Calculated properties

Co substituting for Ni at the Σ3 (111)[11̄0] symmetric tilt grain boundary in CsCl-type NiAl, number of solute atoms per unit GB area = 1.76 nm⁻²
functional: r2SCAN + Landauer transport
remark: this method missed its lab check on pure metals' clean boundaries; what a magnetic solute adds depends strongly on the functional; the functionals differ on the solute's moment; may not be converged
specific resistance added to the clean boundary's: 0.070 fΩ m²
specific resistance: 0.769 fΩ m²
mean electron reflection probability: 45.4 %
Landauer conductance per area: 0.5900 ×10¹⁵ S/m²